Calculated properties

| formula | symmetry | theory | result |
|---|---|---|---|
| orthorhombic CoHfGe | Pnma, no. 62 | r²SCAN | density ρ 11.38 g/cm³; E_hull (compound itself excluded from the hull) -74 meV per atom; cohesive energy 5.64 eV per atom; Fermi-level density of states 0.41 per eV per atom |
| cubic CdK6F8 | Fm-3m, no. 225 | r²SCAN | formation energy -2.86 eV per atom |